We ran DFT-PBEsol on Ga₃AlIn₄P₆As₂ (space group Pm, #6) (-1.6% biaxial strain in the (001) plane) and found that its theoretical smallest direct gap is 0.211 eV.

We ran DFT-PBEsol on Al₅Ru₃Mo₃ (space group Cm, #8) (+2.4% biaxial strain in the (001) plane, other dimensions held) and found that its ⟨dNN⟩ is 2.603 Å, its minimum first-shell distance around Ru is 2.506 Å and its longest Ru–X distance (X = first-shell neighbor) is 2.905 Å.

When Mg₂CaSb₂ (space group P-3m1, #164) is calculated with DFT-PBE (remark: without LO-TO splitting), the top zone-centre optical mode is 240 cm⁻¹.

We ran DFT (LDA) on Ag₂S (space group Cmcm, #63) (-1.5% biaxial strain in the (001) plane) (remark: without LO-TO splitting) and found that its top zone-centre optical mode is 298 cm⁻¹.

We ran DFT-PBE on TiSnSr₂O₆ (space group P4/mmm, #123) and found that its formation enthalpy is -2.62 eV atom⁻¹.

We ran PET-OMat-S (machine-learned potential) on PbGeI₄ (space group C2/m, #12) and found that its formation enthalpy is -0.43 eV atom⁻¹.

We ran DFT-PBEsol on Zr₂CN (space group P4/mmm, #123) (+3% biaxial strain in the (100) plane) and found that its average DOS within approximately ±0.2 eV of the Fermi level is 0.266 states/eV per atom, its mean Fermi velocity ⟨vF⟩ is 7.733 10⁵ m/s, its total energy per atom referenced to zero strain is 35.45 meV/atom and its average in-plane stress (σxx + σyy)/2 (tensile > 0) is 14.79 GPa.

We ran PET-MAD-S 1.6 (machine-learned potential) on Co2Pt3Si10 (space group I4/mmm) (at 6 GPa) and found that its volume per atom is 14.0 Å^3/atom.

We ran DFT-PBEsol on ZrTiSi2 (space group P21/m) (-3% biaxial strain in the (100) plane) and found that its average DOS within approximately ±0.2 eV of the Fermi level is 0.307 states/eV per atom, its total energy per atom referenced to zero strain is 32.75 meV/atom and its average in-plane stress (σxx + σyy)/2 (tensile > 0) is -11.04 GPa.

We ran LAK on HfSnWSe₆ (space group P3m1, #156) (remark: doubtful: it includes the strain energy of another functional's geometry) and found that its formation enthalpy is -0.59 eV atom⁻¹.

We ran DFT-r2SCAN on ordered CdSe₀.₅Te₀.₅ (space group P4/mmm, #123) and found that its volume per atom is 25.7 Å^3/atom.

When AlBAs₂ (space group R3m, #160) is calculated with DFT-r2SCAN (remark: without LO-TO splitting), the top zone-centre optical mode is 638 cm⁻¹.